Calculated properties

Within hybrid DFT (HSE06), the (Ta_Hf + S_O) complex in monoclinic hafnium dioxide (P21/c, No. 14) (minimum-energy configuration at every charge state) (remark: not checked against measurements) is found to have a transition level above valence band (0/-1) of 4.89 eV, a pressure coefficient of the transition level's height above the valence band (0/-1) of 13 meV/GPa and a pressure coefficient of the transition level's depth below the conduction band (0/-1) of -12 meV/GPa.
self-trapped holes (a peroxide at charge +2) in amorphous In-Ga-Zn oxide (In:Ga:Zn = 2:1:2) (averaged over sites at the valence band maximum) was studied in DFT (r2SCAN) (remark: a learned potential made the glass; not checked against measurements, and a related check on crystals missed), where its transition level above valence band (+2/0) equals -0.07 eV.
Within DD-r2SCAN, Ga_P in zinc-blende indium(III) phosphide (minimum-energy configuration at every charge state) (remark: the spin is unsure) is found to have a transition level above valence band (0/-1) of 0.80 eV, a pressure coefficient of the transition level's height above the valence band (0/-1) of -2 meV/GPa and a pressure coefficient of the transition level's depth below the conduction band (0/-1) of 89 meV/GPa.
N_i in tellurobismuthite (bismuth(III) telluride) was studied in G₀W₀@r2SCAN + r2SCAN+rVV10 relaxation energies (remark: a lower state may be missing; spin-orbit coupling matters here, and is left out; not converged with the cell's size; not checked against measurements), where its transition level above valence band (0/-1) equals 0.01 eV.
Within dielectric-dependent range-separated hybrid r2SCAN, Ta_Mo in free-standing monolayer 2H-MoS2 (remark: a charge is only barely stable; such values missed their lab check) is found to have a transition level above valence band (+1/0) of 0.14 eV, a transition level below conduction band (+1/0) of 2.61 eV and a transition level relative to the vacuum level (+1/0) of -6.52 eV.
Within hybrid DFT (HSE06), interstitial N in C (Fd-3m) (net spin 1 μB at charge 0 and 0 μB at charge -1) is found to have a transition level above valence band (0/-1) of 4.02 eV and a transition level below conduction band (0/-1) of 1.27 eV.
Within DFT (r2SCAN), Cl on O's site in Cu2O (Pn-3m) (net spin 1 μB at charge 0 and 0 μB at charge -1, in a metastable form at charge 0) (remark: it has rearranged away from the named sites; one charge is never the lowest (negative U); this method missed its lab check) is found to have a transition level above valence band (0/-1) of 0.31 eV and a transition level below conduction band (0/-1) of 0.48 eV.
Within DD-r2SCAN, Pd_Zr in m-zirconium oxide (M_tot = 0 μ_B at q = 0, M_tot = 1 μ_B at q = -1) is found to have a transition level above valence band (0/-1) of 2.53 eV and a transition level below conduction band (0/-1) of 3.48 eV.